Calculated properties

Calculations on V2O5 (001) (shcherbinaite type) with a Zn (0001) overlayer with r²SCAN+rVV10 yield an interface distance d_int of 2.41 angstrom.

With r²SCAN+rVV10, we obtain for Rh(111) on MgSiN2(010) (β-NaFeO2 structure) an interface distance d_int of 1.77 angstrom.

Calculations on SrO (001) (rock salt type) with a Cr (110) overlayer with r²SCAN+rVV10 yield an interface distance d_int of 2.72 angstrom.

With r²SCAN+rVV10, we obtain for ZrSiO4 (100) (zircon type) with an Au (111) overlayer an interface distance d_int of 2.30 angstrom.

With r²SCAN+rVV10, we obtain for YOF (0001) (rhombohedral oxyfluoride type) with a RuAl (110) overlayer an interface distance d_int of 2.23 angstrom.

Calculations on SiO2 (110) (rutile structure) with an Ag (111) overlayer with r²SCAN+rVV10 yield an interface distance d_int of 2.22 angstrom.

With r²SCAN+rVV10, we obtain for MgCO3 (10−14) (calcite type) with an Au (001) overlayer an interface distance d_int of 2.59 angstrom.

Calculations on BaF2 (111) (fluorite type) with a Re (0001) overlayer with r²SCAN+rVV10 yield an interface distance d_int of 2.36 angstrom.